Calculated properties

crystal, case, functional, remark, result
"model Ru native oxide: disordered RuO2 overlayer on Ru(0001), 3.8 OH per nm²", "MoOCl4 adsorbed, 1.57 nm² cell, gas at 10 Pa", transition-state theory on optB88-vdW//r²SCAN+rVV10, not checked against measurements; includes a rearrangement of the surface; its electronic state is in doubt; one patch of a glass that a learned potential made; with estimated vibrations, "log10 θeq of the intact molecule at 250 °C, neglecting reactions 0.0"
bare TiN(100) surface, "bis(cyclopentadienyl)ruthenium adsorbed on a full inhibitor layer of bis(dimethylamino)dimethylsilane (bound by SiMe2(NMe2)2 → SiC4H12N* + C2H6N*; 1.1 per nm²), less one molecule per cell,, 1.78 nm² cell, gas at 10 Pa", transition-state theory on r²SCAN+rVV10, not checked against measurements; with estimated vibrations, "log10 θeq of the intact molecule at 250 °C, neglecting reactions -5.1"
bare Mo(110), "MoO2Cl2 adsorbed on a full inhibitor layer of pivalic acid (bound by tBuCOOH → C5H9O* + O* + ½ H2; 2.6 per nm²), 1.54 nm² cell, gas at 10 Pa", transition-state theory on r²SCAN+rVV10, not checked against measurements; it binds more strongly between the inhibitors; with estimated vibrations, "log10 θeq of the intact molecule at 400 °C, neglecting reactions -9.8"
"NH2/NH-terminated amorphous Si3N4 (4.3 NH2/nm², 4.3 NH/nm²)", "acetic acid adsorbed, 1.16 nm² cell, gas at 10 Pa", transition-state theory on ωB97M-V//r²SCAN+rVV10, not checked against measurements; one patch of a glass that a learned potential made; the slab has a lower form, "log10 θeq of the intact molecule at 250 °C, neglecting reactions -5.3"
pristine Cu(111), "(cyclopentadienyl)tris(dimethylamido)hafnium adsorbed on a full inhibitor layer of butanethiol (bound by BuSH → C4H9S* + ½ H2; 6.1 per nm²), 1.48 nm² cell, gas at 10 Pa", transition-state theory on r²SCAN+rVV10, not checked against measurements; with estimated vibrations, "log10 θeq of the intact molecule at 250 °C, neglecting reactions -11.5"
"amorphous MoO3 with 4.1 OH per nm² (a model of molybdenum's native oxide), carrying the product of O-H* + MoO2Cl2 → O-MoO2Cl* + HCl", "H2 adsorbed, 1.46 nm² cell, gas at 10 Pa", transition-state theory on HSE06-D3(BJ)//r²SCAN+rVV10, not checked against measurements; one patch of a glass that a learned potential made; the precursor's own reaction is doubtful, "log10 θeq of the intact molecule at 250 °C, neglecting reactions -6.9"
amorphous SiO2 with 4.1 OH per nm², "MoF6 adsorbed on a full inhibitor layer of trimethoxy(propyl)silane (bound by Si(nPr)(OMe)3 + H* → SiC5H13O2* + CH4O; 2.8 per nm²), less one molecule per cell,, 1.45 nm² cell, gas at 10 Pa", transition-state theory on optB88-vdW//r²SCAN+rVV10, not checked against measurements; one patch of a glass that a learned potential made; the slab has a lower form; with estimated vibrations, "log10 θeq of the intact molecule at 400 °C, neglecting reactions -7.1"
pristine Ru(0001), "HfCl4 adsorbed on a full inhibitor layer of CF3COOH (bound by CF3COOH → C2O2F3* + ½ H2; 6.3 per nm²), less one molecule per cell,, 1.57 nm² cell, gas at 10 Pa", transition-state theory on r²SCAN+rVV10, not checked against measurements; with estimated vibrations, "log10 θeq of the intact molecule at 250 °C, neglecting reactions -10.2"
pristine W(110), "(cyclopentadienyl)tris(dimethylamido)hafnium adsorbed on a full inhibitor layer of acetic acid (bound by AcOH → C2H3O2* + ½ H2; 7.4 per nm²), less one molecule per cell,, 1.48 nm² cell, gas at 10 Pa", transition-state theory on r²SCAN+rVV10, not checked against measurements; with estimated vibrations, "log10 θeq of the intact molecule at 250 °C, neglecting reactions -11.2"
"Cu2O(100) with bridging OH at an areal density of 5.6/nm², standing in for copper's native oxide", "WF6 adsorbed, 1.43 nm² cell, gas at 10 Pa", transition-state theory on r²SCAN+rVV10, not checked against measurements, "log10 θeq of the intact molecule at 250 °C, neglecting reactions -5.9"
a-Al2O3 (7.2 OH/nm²), "MoCl5 adsorbed on a full inhibitor layer of HCOOH (bound by HCOOH + OH* → CHO2* + H2O; 4.5 per nm²), less one molecule per cell,, 1.11 nm² cell, gas at 10 Pa", transition-state theory on r²SCAN+rVV10, not checked against measurements; one patch of a glass that a learned potential made; the slab has a lower form; with estimated vibrations, "log10 θeq of the intact molecule at 400 °C, neglecting reactions -2.1"
"Cl-terminated Si(100)-(2×1), one Cl per surface dimer atom", "SiCl4 adsorbed, 1.18 nm² cell, gas at 10 Pa", transition-state theory on ωB97M-V//r²SCAN+rVV10, not checked against measurements, "log10 θeq of the intact molecule at 250 °C, neglecting reactions -9.3"
"AlN(0001) with every outermost Al atom capped, 75% by NH2 and 25% by NH3", "(ethylcyclopentadienyl)(pyrrolyl)ruthenium adsorbed, 1.00 nm² cell, gas at 10 Pa", transition-state theory on r²SCAN+rVV10, not checked against measurements; the polar slab has an unscreened field, "log10 θeq of the intact molecule at 250 °C, neglecting reactions -6.9"
"model native oxide of W: a-WO3, 4.1 OH nm⁻²", "tricarbonyl(trimethylenemethane)ruthenium adsorbed on a full inhibitor layer of butylphosphonic acid (bound by BuPO3H2 + OH* → PC4H10O3* + H2O; 1.4 per nm²), less one molecule per cell,, 1.46 nm² cell, gas at 10 Pa", transition-state theory on HSE06-D3(BJ)//r²SCAN+rVV10, not checked against measurements; one patch of a glass that a learned potential made; with estimated vibrations, "log10 θeq of the intact molecule at 250 °C, neglecting reactions -6.2"
a-Ta2O5 (4.7 OH/nm²), "MoF6 adsorbed, 1.27 nm² cell, gas at 10 Pa", transition-state theory on r²SCAN+rVV10, not checked against measurements; includes a surface proton's move; one patch of a glass that a learned potential made; the slab has a lower form, "log10 θeq of the intact molecule at 250 °C, neglecting reactions 0.0"
amorphous HfO2 with 6.7 OH per nm², "methoxo(methyl)bis(methylcyclopentadienyl)hafnium adsorbed on a full inhibitor layer of (dimethylamino)trimethylsilane (bound by SiMe3(NMe2) + H* → SiC3H9* + C2H7N; 2.5 per nm²), less one molecule per cell,, 1.19 nm² cell, gas at 10 Pa", transition-state theory on rev-vdW-DF2//r²SCAN+rVV10, not checked against measurements; one patch of a glass that a learned potential made; with estimated vibrations, "log10 θeq of the intact molecule at 250 °C, neglecting reactions -6.6"
amorphous TiO2 with 4.1 OH per nm², "tetrakis(dimethylamido)hafnium adsorbed on a full inhibitor layer of 3-hexyne (bound by hexyne + H* → C6H11*; 2.7 per nm²), less one molecule per cell,, 1.46 nm² cell, gas at 10 Pa", transition-state theory on rev-vdW-DF2//r²SCAN+rVV10, not checked against measurements; it binds more strongly between the inhibitors; one patch of a glass that a learned potential made; rates may be too high at low temperature; with estimated vibrations, "log10 θeq of the intact molecule at 250 °C, neglecting reactions -9.3"
pristine Pt(111), "MoCl5 adsorbed on a full inhibitor layer of aniline (bound by aniline → aniline*; 1.8 per nm²), less one molecule per cell,, 1.67 nm² cell, gas at 10 Pa", transition-state theory on rev-vdW-DF2//r²SCAN+rVV10, not checked against measurements; with estimated vibrations, "log10 θeq of the intact molecule at 400 °C, neglecting reactions 0.0"